HfTiN$_2$ (P4/nmm) was studied in revPBE, where its DOS near E$_F$ (about ±0.2 eV) equals 0.403 states/eV per atom.